Cs2RbScF6, thin (110)-oriented layer, slab thickness of about 13 Å, indexed in the ordered cell, F atoms nearest the surface replaced with Cl; HSE06; calculated band gap E_g 4.65 eV
SiC (silicon carbide) [#156], Ni substituting for Si (Ni_Si) (site 5 of 5), 1 in every 35 substituted; PBEsol+DMFT; largest screened d-shell local moment in the paramagnetic phase 0.387 Bohr magnetons; max. instantaneous d moment 1.079 Bohr magnetons
K4Pt2Te3Se [#8]; r²SCAN (remark: doubtful); average electron effective mass 0.42 m_e
Nb3ReSe8, neutral Se vacancy (site 2 of 4) in a sheet, 36-atom cell, from the pure elements; HSE06 (remark: doubtful: it includes the strain energy of another functional's geometry); ΔE_f 2.86 eV
W4Mo5 [I4/mmm], Cr substituting for W, 1 in 12; PBEsol; substitution energy E_sub 0.37 eV
La2IrPd [#123], (1 1 0)-oriented surface, 10.1 Å thick film; HSEsol (remark: doubtful: it includes the strain energy of another functional's geometry); surface energy 0.83 J/m^2
Zr4Ag3AuZn8 [Imm2]; HSEsol (remark: doubtful: it includes the strain energy of another functional's geometry); mixing enthalpy with respect to Cmcm ZrAuZn2 and Cmcm ZrAgZn2 1.394 meV/atom
PtNiCuAl3 [P3m1]; r²SCAN; length of lattice vector a 4.187 angstrom; lattice parameter c 5.155 angstrom
Ga2MnWO8 [#65]; LDA; largest local magnetic moment (spin contribution) 2.599 Bohr magnetons
La4NP2Bi [Cmcm], neutral P vacancy, 32-atom cell; PBEsol (remark: doubtful: it relaxed to a cell whose proportions differ from the given one's by over 8%); density of states within about 0.4 eV of the Fermi energy 0.445 states/eV per atom
Au2Al [Cmc21], (010) surface, 8.9 Å film; PBEsol; surface energy 1.33 J/m^2
CsSrBi [#129]; LDA; calculated smallest valence-to-conduction band gap at the same k-point 0.689 eV
RuIn3, (100) film, about 10 Å thick; HISS; calculated band gap E_g 0.00 eV
WC-type ZrSe [P-6m2], (11-20) surface, 15.9 Å film; MS-PBEl; VBM depth below vacuum 3.23 eV
Pd3Cu [#194], (0001)-oriented surface, 11.1 Å thick film; PBEsol; surface energy 1.59 J/m^2
LaOH [#166], (11-20)-oriented surface, 10.0 Å thick film; HSE06; calculated band gap E_g 3.56 eV